- gas-phase reaction TaF4(NEtMe) → TaF4(NHMe) + C2H4: PBE0-D3(BJ) (remark: not checked against measurements) one-step activation enthalpy at 298 K 287.6 kJ mol⁻¹, molar entropy of activation for one step at 298 K and 1 bar 4 J/(mol K)
- the reaction Mo(N(CH3)2)2(NH2)* + H* → Mo(N(CH3)2)(NH2)* + HN(CH3)2* on Mo/N-terminated β-Mo2N(001): r2SCAN+rVV10//rev-vdW-DF2 (remark: this method puts whole depositions too far uphill) surface reaction energy ΔE, each adsorbate in its own cell -0.09 eV
- regular Hf-O bonding site near the all-amorphous interface of HfO<sub>2</sub> on InGaZnO<sub>4</sub>, 1.5 Å into the amorphous HfO2 from interface 2, total charge 0, reaction: Hf-O + H2 → Hf-H + H-O: HISS (remark: one path at one site in one model; an end point may not be fully relaxed; not checked against measurements) forward activation energy 0.71 eV, reverse barrier 0.34 eV, energy difference between final and initial states, E<sub>f</sub> − E<sub>i</sub> 0.38 eV
- (0001)-oriented β-Si<sub>3</sub>N<sub>4</sub> covered by NH<sub>2</sub> and NH species at respective areal densities of 6.0 and 6.0 per nm², etch step (*N)2(*NH)Si(CH3) + HF(g) → (*N)2SiF(CH3)···*NH2 (HF adding across the Si-N back bond (to *NH)), lateral cell size: 1.50 nm²: r2SCAN+rVV10 d(Si–F) of the new bond in the product 1.79 Å, d(N–H) of the new bond in the product 1.04 Å